Calculated properties

* HfO2 in Pca21, C on O's site next to Ta on Hf's site, charge 0, spin 1/2, on the O site with 3 Hf at a mean 2.10 Å, about C1 symmetry, nucleus: O with 4 Hf at 2.13 to 2.25 Å, 2.83 Å from the atom with the most spin: r2SCAN on HSE06 geometries (remark: this charge is never the stable one; the electron may be partly the host's own; in a test radical the isotropic part was over 25% off the all-electron value) ¹⁷O Fermi contact term -12.2 MHz, anisotropic ¹⁷O hyperfine coupling constant b (A∥ = a + 2b) -3.83 MHz
* α-Al2O3 in R-3c, Ir on Al's site, charge -1, spin 1/2, about C1 symmetry, nucleus: O with 3 Al at 1.78 to 1.93 Å and 1 Ir at 2.27 Å, 2.27 Å from the atom with the most spin: HSE06 ¹⁷O Fermi contact term -110 MHz, anisotropic ¹⁷O hyperfine coupling constant b (A∥ = a + 2b) -20.0 MHz, CQ(¹⁷O) 2.25 MHz, ηQ 0.59, net spin within the atom's Voronoi cell 0.125 electrons, PAW-sphere s spin population of the atom 0.012 electrons
* monoclinic ZrO2 in P21/c, Y on Zr's site next to interstitial H, charge -1, spin 1/2, about C1 symmetry, nucleus: O with 4 Zr at 2.15 to 2.29 Å, 2.15 Å from the atom with the most spin: PBEsol on HSE06 geometries (remark: this charge is never the stable one) ¹⁷O Fermi contact term 1.84 MHz, anisotropic ¹⁷O hyperfine coupling constant b (A∥ = a + 2b) -5.51 MHz, CQ(¹⁷O) -0.36 MHz, net spin within the atom's Voronoi cell 0.066 electrons
* ordered Hf₀.₅Zr₀.₅O₂ in Pc, La_Zr–W_Hf center, polar orthorhombic phase, Hf and Zr in alternate (001) planes, charge -2, spin 3/2, about C1 symmetry, nucleus: O with 1 Hf at 2.05 Å, 1 W at 2.11 Å, 1 Zr at 2.18 Å and 1 La at 2.83 Å, 2.11 Å from the atom with the most spin: r2SCAN on HSE06 geometries (remark: in a test radical the isotropic part was over 25% off the all-electron value) ¹⁷O Fermi contact term -4.97 MHz, anisotropic ¹⁷O hyperfine coupling constant b (A∥ = a + 2b) 1.77 MHz
* quartz-type germanium dioxide, Al_Ge–Hf_Ge center, charge 0, spin 1/2, about C1 symmetry, nucleus: O with 1 Ge at 1.74 Å and 1 Al at 1.75 Å, 2.46 Å from the atom with the most spin: r2SCAN on HSE06 geometries (remark: HSE06, which gave the structure, may spread the hole too far; in a test radical the isotropic part was over 25% off the all-electron value) ¹⁷O Fermi contact term -41.3 MHz, anisotropic ¹⁷O hyperfine coupling constant b (A∥ = a + 2b) -46.5 MHz
* tetragonal SrTiO3 in I4/mcm, Re on Ti's site, charge 0, spin 3/2, about C4h symmetry, nucleus: O with 1 Ti at 1.93 Å, 1 Re at 1.99 Å and 4 Sr at 2.78 to 2.80 Å, 1.99 Å from the atom with the most spin, mean of 6 alike: DD-PBE0 on HSE06 geometries (remark: some of the distortion may be the host's own) ¹⁷O Fermi contact term 0.82 MHz, anisotropic ¹⁷O hyperfine coupling constant b (A∥ = a + 2b) 1.99 MHz, CQ(¹⁷O) -2.60 MHz, net spin within the atom's Voronoi cell 0.098 electrons
* low quartz (silica), Irᵢ center, charge 0, spin 1/2, about C1 symmetry, nucleus: O with 2 Si at 1.61 to 1.63 Å, 2.91 Å from the atom with the most spin: HSE06 ¹⁷O Fermi contact term -7.65 MHz, anisotropic ¹⁷O hyperfine coupling constant b (A∥ = a + 2b) -2.40 MHz, CQ(¹⁷O) -5.48 MHz, ηQ 0.06, net spin within the atom's Voronoi cell 0.018 electrons, PAW-sphere s spin population of the atom 0.001 electrons
* β-gallium oxide in C2/m, Ag_Ga center, charge -1, spin 1/2, on the Ga site with 6 O at a mean 2.00 Å, about C1 symmetry, nucleus: O with 3 Ga at 1.85 to 2.04 Å and 1 Ag at 2.25 Å, 2.25 Å from the atom with the most spin: HSE06 ¹⁷O Fermi contact term -38.2 MHz, anisotropic ¹⁷O hyperfine coupling constant b (A∥ = a + 2b) -13.5 MHz, CQ(¹⁷O) -2.80 MHz, ηQ 0.68, net spin within the atom's Voronoi cell 0.076 electrons, PAW-sphere s spin population of the atom 0.005 electrons
* cubic Y2O3 in Ia-3, Ge on Y's site next to N on O's site, charge +1, spin 1/2, on the Y site with 6 O at a mean 2.28 Å, about C1 symmetry, nucleus: O with 4 Y at 2.25 to 2.32 Å, 3.12 Å from the atom with the most spin: r2SCAN on HSE06 geometries (remark: in a test radical the isotropic part was over 25% off the all-electron value) ¹⁷O Fermi contact term -2.25 MHz, anisotropic ¹⁷O hyperfine coupling constant b (A∥ = a + 2b) -1.98 MHz
* rutile TiO2 in P42/mnm, Os on Ti's site, charge -1, spin 1/2, about C2h symmetry, nucleus: O with 2 Ti at 1.94 to 1.95 Å and 1 Os at 2.00 Å, 2.0 Å from the atom with the most spin, mean of 2 alike: HSE06 ¹⁷O Fermi contact term 2.36 MHz, anisotropic ¹⁷O hyperfine coupling constant b (A∥ = a + 2b) -5.25 MHz, CQ(¹⁷O) -3.17 MHz, ηQ 0.36, net spin within the atom's Voronoi cell 0.043 electrons, p-orbital spin population in the atom's PAW sphere 0.018 electrons
* zircon-type hafnium silicate, Si_Hf–Y_Hf center, charge -2, spin 1/2, about C1 symmetry, nucleus: O with 1 Si at 1.59 Å and 1 Hf at 2.08 Å, 2.72 Å from the atom with the most spin: r2SCAN on HSE06 geometries (remark: in a test radical the isotropic part was over 25% off the all-electron value) ¹⁷O Fermi contact term -69.0 MHz, anisotropic ¹⁷O hyperfine coupling constant b (A∥ = a + 2b) -5.42 MHz